{"formula": "pristine ruthenium (0001) substrate", "case": "surface Ru atom (bonded to 9 Ru, and to 2 C of the adsorbate; 0.1 Å above the adsorbate-free surface's top heavy atom) beside intact adsorbed CoCp2, coverage 0.99 per nm²", "xc": "RPBE ΔSCF on r2SCAN+rVV10 geometries", "remark": "its lab check passed, but had no case like this; may be in another magnetic state", "core-level Ru 3d5/2 binding energy (from the Fermi level, calibrated to one measured line) [eV]": 279.52, "core-level Ru 3d5/2 binding-energy shift (relative to the substrate's own line) [eV]": -0.47}